At the TASK level, Zn_i near the a-Al2O3/a-InGa3Zn2O8 interface (4.8 Å into the amorphous Al2O3 from interface 2, bonded to 4 O at charge +2) (remark: one site in one model; shallow levels aren't counted) shows a charge state stable throughout the band gap of amorphous InGa3Zn2O8 of 2 e.